Simulation summary

[DFT-r2SCAN] Lu₃InO₆ in Ia3̄, no. 206: formation energy = -3.34 eV per atom
[DFT-r2SCAN] Ti₇TaN₈ in Fm3̄m, no. 225: formation energy = -1.84 eV per atom
[DFT-r2SCAN] chalcopyrite-type BeSiP₂: formation energy = -0.45 eV per atom
[DFT-r2SCAN] Mn2Co3Si2 in Immm: formation energy = -0.26 eV per atom
[r²SCAN+rVV10] MgGa2SiAs4 in I-42m: formation energy = -0.41 eV per atom
[r²SCAN+rVV10] β-brass (CuZn): formation energy = -0.11 eV per atom; vs experiment: formation enthalpy -23.45 kJ/mol (β′, 298 K)
[r²SCAN+rVV10] In₃PO₄ in P6₃, no. 173: formation energy = -1.67 eV per atom
[r²SCAN+U] Fe₂F₅ in P1̄, no. 2: formation energy = -2.53 eV per atom